Simulation summary

* layered Ruddlesden-Popper perovskite Ca2ZrO4, (001) film at 0% biaxial strain, space group Pbca, the ideal Ruddlesden-Popper cell's axes a ≤ b, single domain at 0 K and fixed strain: PBEsol (remark: not checked against measurements) permittivity between fields of ±1 MV/cm (normal to the film) 15.4, polarization induced by 1 MV/cm (normal to the film) 1.27 μC/cm², energy density stored at 1 MV/cm (normal to the film) 0.63 J/cm³
* gas-phase dissociation Ni(CO)2(py) → Ni(CO)(py) + CO, py: pyridine: r2SCAN-D4//ωB97X-D3(BJ) (remark: not checked against measurements) bond dissociation energy at 0 K 1.57 eV
* free-standing (101) slab of polar orthorhombic (Pca21) ZrO2 with 8 cation layers, 1 O²⁻ relocated to the positive face from the negative face for every 74 Å², 1 by 2 surface cell, polar direction parallel to c: r2SCAN+rVV10 (remark: not checked against measurements) surface energy (mean of both faces) 1.96 J/m2, energy relative to the bulk monoclinic (P21/c) phase 600.6 meV per cation, energy of the crystal that it was cut from relative to the bulk monoclinic (P21/c) phase 34.8 meV per cation, energy change from the bare film (per pair of charges put on the faces, negative if favorable) -1.734 eV, vacuum level at the polarization's positive face minus that at its negative face 0.40 eV, change in ionisation energy from the bare film (from the bulk band edge, mean of both faces) -0.16 eV
* amorphous 1:1:2 indium-gallium-zinc oxide, nearest metal to an H on metal at an O vacancy holding one H (charge +1): LAK on r2SCAN geometries (remark: such values missed their lab check; a learned potential made the glass; some sites include a lasting rearrangement of the glass) size of the quadrupole coupling C_Q of ⁶⁷Zn (mean over 9 sites where that is Zn) 24.7 MHz, size of the quadrupole coupling C_Q of ⁶⁷Zn (lowest of 9 sites where that is Zn) 19.5 MHz, size of the quadrupole coupling C_Q of ⁶⁷Zn (highest of 9 sites where that is Zn) 40.2 MHz, scatter (1σ) of the size of the quadrupole coupling C_Q of ⁶⁷Zn (over 9 sites where that is Zn) 7.2 MHz, size of the quadrupole coupling C_Q of ⁷¹Ga (mean over 5 sites where that is Ga) 15.3 MHz, size of the quadrupole coupling C_Q of ⁷¹Ga (lowest of 5 sites where that is Ga) 12.0 MHz
* Sc3Ni4Si4 in Immm, relaxed using the r2SCAN functional, a the shortest axis and c the longest: r2SCAN + Boltzmann transport with a constant mean free path (remark: this method missed its lab check; a component's sign depends on the scattering that is assumed; the bands' parts of the mean Hall coefficient nearly cancel, so unequal scattering could change even its sign) ordinary weak-field Hall coefficient at 295 K (negative if electron-like) (field along a) 5.49 ×10⁻¹⁰ m³/C, ordinary weak-field Hall coefficient at 295 K (negative if electron-like) (field along b) 4.04 ×10⁻¹⁰ m³/C, ordinary weak-field Hall coefficient at 295 K (negative if electron-like) (field along c) -2.00 ×10⁻¹⁰ m³/C, ordinary weak-field Hall coefficient at 295 K (negative if electron-like) (averaged over directions) 2.51 ×10⁻¹⁰ m³/C
* missing oxygen atom in amorphous In-Ga-Zn oxide with In, Ga and Zn in the atomic ratio 1:2:1, averaged over samples: DD-PBE0 + transition-state theory with r2SCAN prefactors (remark: a learned potential made the glass; not checked against measurements) activation energy of the defect's diffusivity (charge +2, 100 to 400 °C) 1.56 eV
* W in place of one Si atom in the top plane of the Si-terminated hexagonal MoSi2(10-11) surface: r2SCAN+rVV10 on rescaled rev-vdW-DF2 geometries (remark: the same calculation in rev-vdW-DF2 missed its lab check on pure metals) substitution energy (W taken from solid W, Si returned to solid Si) 2.40 eV, segregation energy (from the like site 4.5 Å deep, negative if this site is favored) -0.25 eV
* SiClN(C(CH3)(NCH3))(CH3) adsorbed on a silicon-terminated CoSi2(111) slab: rev-vdW-DF2 net Bader charge on the adsorbate -0.19 e, work function change on adsorption (one adsorbate per 1.12 nm²) -1.39 eV, highest harmonic wavenumber of the adsorbate 3072 cm-1
* the sublimation 1/2 Cu2(C10H17N2)2(s) → CuC10H17N2(g) (C10H17N2 has SMILES CC1(C)CC2CC(C)(C)[N-]C2=N1), molecular crystal, space group Pbca, 4 formula units per primitive cell: rev-vdW-DF2 (remark: this method missed its lab check on differences between like compounds; this functional's sublimation energies depend on the pseudopotentials) static sublimation energy (no vibrations) 347.0 kJ/mol, sublimation enthalpy at 298 K 340.5 kJ/mol
* amorphous 5:1:3 indium-gallium-zinc oxide, In atom (bonded to 5 O and 1 H; to 6 O without the defect; 1.98 Å from the defect) at an O vacancy holding one H (charge +1; as H on metal; the missing O was bonded to 2 In, 1 Ga and 1 Zn; nearest metals In at 2.0 Å, In at 2.2 Å, Zn at 2.5 Å, Ga at 2.8 Å and Zn at 3.6 Å): r²SCAN (remark: such values missed their lab check, which had only other elements; a learned potential made the glass; the structure isn't a minimum in HSE06) quadrupole coupling C_Q of ¹¹⁵In -147 MHz, field-gradient asymmetry η 0.72
* amorphous 3:1:2 indium-gallium-zinc oxide, O atom (bonded to 4 In; 3.11 Å from the defect) at an O vacancy holding one H (charge +1; as H on metal; the missing O was bonded to 3 In and 1 Zn; nearest metals Zn at 2.0 Å, In at 2.2 Å, In at 2.5 Å, In at 2.5 Å and In at 3.6 Å): r²SCAN (remark: not checked against measurements; a learned potential made the glass; without the cell's charged background, about 0.2 eV higher per unit of positive charge; with the core hole its sign may differ) initial-state O 1s binding-energy shift (relative to its element's mean in the defect-free film) 0.08 eV, initial-state O 1s binding-energy shift (relative to the same atom without the defect) 0.06 eV
* Pt adatom on Al/Pt-terminated fluorite PtAl2(110), unreconstructed surface: PBEsol (remark: not checked against measurements; this ideal face wouldn't be stable in equilibrium) effective formation energy (against the bulk, stoichiometric crystal at 300 °C) 0.06 eV
* the gas-phase reaction In(vinyl)Cl2 → InCl2 + vinyl: ωB97M(2)//PBE0-D3(BJ) (remark: not checked against measurements) bond dissociation enthalpy at 298 K 297.6 kJ/mol
* 2H-AlN, Ta interstitial (Ta(i)): HSE06 (remark: a lower state may be missing; this method missed its lab check on levels) zero phonon line (hole capture at charge +2) 2.97 eV, relaxation energy (hole capture at charge +2) 0.66 eV, mean phonon energy (hole capture at charge +2) 82 meV, lower bound on the Huang Rhys factor (hole capture at charge +2) 8.1, classical barrier to nonradiative capture (hole capture at charge +2) 2.00 eV, emission peak if radiative (hole capture at charge +2) 2.30 eV
* Si0.5Ge0.5(100), with OH on each dimer's Si and H on its Ge, on alternate sides of the row, after replacing 1.6 OH per nm² by F, removal of one surface atom as SiF(g), 1.23 nm² supercell: HSE06//r2SCAN+rVV10 (remark: not checked against measurements; an upper bound; one random arrangement of the alloy) removal energy (at the easiest site found, with any ligands taken from the surface) 5.54 eV
* free pair of neutral nitrogen and copper atoms, lowest state found, E(AB) − E(A) − E(B): scalar-relativistic MP2 (remark: not checked against measurements) interaction energy (0.9 Å apart) 40.73 eV, interaction energy (1 Å apart) 24.04 eV, interaction energy (1.1 Å apart) 13.44 eV, interaction energy (1.2 Å apart) 6.930 eV, interaction energy (1.3 Å apart) 2.983 eV, interaction energy (1.4 Å apart) 0.762 eV
* free pair of neutral selenium and bromine atoms, lowest state identified, spin-unrestricted SCF: scalar-relativistic r2SCAN expectation value of S² (2.2 Å apart) 0.75
* reaction Al(Me-amd)(CH3)* → Al(CH3)* + Me-amd* on Al-terminated RuAl(100), Me-amd: N,N'-dimethylacetamidinate: rev-vdW-DF2 Al-N distance in the transition state (breaking bond) 2.94 Å, magnitude of the transition state's imaginary frequency (rigid slab) 44 cm-1, net Bader charge on the adsorbate in the transition state -1.32 e, zero-point correction to the forward barrier 0.01 eV
* beta-Ta2H in C222: rev-vdW-DF2 volume 12.9 Å³/atom
* amorphous In-Zn-O with In:Zn = 1:3, In atom (bonded to 6 O; 3.91 Å from the defect) at an O vacancy (charge +2; the missing O was bonded to 1 In and 4 Zn; nearest metals Zn at 2.0 Å, Zn at 2.0 Å, In at 2.3 Å, Zn at 2.8 Å and Zn at 2.9 Å): LAK on r2SCAN geometries (remark: such values missed their lab check, which had only other elements; a learned potential made the glass) quadrupole coupling C_Q of ¹¹⁵In -88 MHz
* gaseous BCl3(py)⁻, doublet, anion of: trichloro(pyridine)boron: ωB97X-D3(BJ) highest Hirshfeld spin population on one Cl atom 0.01, Hirshfeld spin population on the pyridine ligand 0.95
* W_6 cluster on the clean m-HfO2(-111) surface, putative global minimum, unreacted with the surface: r2SCAN+rVV10 (remark: this method missed its lab check) energy per atom relative to the bulk metal 2.91 eV, binding energy per atom against free atoms (positive if bound) 5.44 eV
* t-Hf0.5Zr0.5O2:Tb (P42/nmc) with 12.5% Tb on the cation sublattice and 3.12% charge-compensating V_O on the O sublattice, fully relaxed Hf14Zr14Tb4O62 supercell, one special quasi-random structure: r2SCAN+rVV10 (remark: not checked against measurements; the tetragonal cell is distorted, and is tetragonal only on average; nearer to cubic than to tetragonal) shortest edge of the pseudocubic cell 5.122 Å, middle edge of the pseudocubic cell 5.131 Å, longest edge of the pseudocubic cell 5.136 Å
* InGaZnO4 in non-crystalline form, one H2O molecule: transition-state theory on r2SCAN+rVV10 (remark: not checked against measurements; a learned potential made the glass; for the intact gas, which may also react with the glass; may be too low, as a cell with no path isn't counted; uncertain by an order of magnitude or more; a real film may be far more permeable; in some cells the gas reacts beyond the saddle) log10 of the permeability in mol/(m s Pa) (dilute gas, 25 °C, median from one cell) -59.5, log10 of the permeability in mol/(m s Pa) (dilute gas, 200 °C, median from one cell) -43.5, log10 of the permeability in mol/(m s Pa) (dilute gas, 400 °C, median from one cell) -35.4